Simulation summary

* BiIn$_{2}$S [P4/mmm, tetragonal]: HISS (remark: without LO-TO splitting) highest Γ-point phonon frequency 159 cm⁻¹
* PbBaO$_{2}$ [P4/mmm, tetragonal]: DFT (LDA) incompressibility 99 GPa
* Ag$_{4}$Ca$_{3}$Sr [P3m1, trigonal]: DFT-r2SCAN density of electronic states g(E) within roughly 0.2 eV on either side of the Fermi level 0.560 states/eV per atom, G$_{Hill}$ 10.09 GPa, isotropic Young's modulus in the Voigt–Reuss–Hill (VRH) scheme 26.81 GPa, elastic stiffness c11 57.25 GPa, elastic stiffness c12 40.01 GPa, elastic stiffness c13 12.90 GPa
* MoHf$_{8}$ [I4/mmm, tetragonal]: GAM calculated VBM–CBM gap 0.00 eV
* In$_{7}$Te [Fm$\bar{3}$m, cubic], +0.75% axial strain in the [110] direction: DFT-r2SCAN (remark: doubtful: the k-mesh, or the interpolation on it, may be too coarse) atomic volume 27.8 Å³/atom
* cubic perovskite TaSrO$_{3}$ [Pm$\bar{3}$m, cubic], (110)-plane biaxial strain: +3%: v2-sregTM density of electronic states g(E) within roughly 0.2 eV on either side of the Fermi level 0.244 states/eV per atom
* chalcopyrite AlAgS$_{2}$ [I$\bar{4}$2d, tetragonal], +4.5% shear deformation between [110] and [001]: DFT-r2SCAN conduction-band effective mass 0.24 m_0
* Mg$_{3}$BeS$_{2}$Se$_{2}$ [R3m, rhombohedral]: OFR2 conduction-band effective mass 0.26 m_0
* SnC [P2$_{1}$/m, monoclinic], under an applied pressure of 2.5 GPa: DFT-r2SCAN atomic volume 15.9 Å³/atom
* IrY$_{6}$O$_{12}$ [R$\bar{3}$, rhombohedral]: r2SCANh magnetic moment per atom 0.16 μB per atom
* SnIn$_{2}$Zn$_{6}$Sc$_{6}$ [C2/m, monoclinic]: SevenNet-l3i5 (machine-learned potential) G$_{Hill}$ 27.21 GPa, isotropic Young's modulus in the Voigt–Reuss–Hill (VRH) scheme 72.76 GPa, Poisson's ratio (Voigt–Reuss–Hill average) 0.337, longitudinal sound velocity v$_{l}$ (polycrystalline) 4.370 km/s, shear sound speed (polycrystalline) 2.167 km/s, Θ$_{D}$ (elastic) 269.9 K
* VRh [Pmma], on the lattice of TaRh: N12 calculated VBM–CBM gap 0.00 eV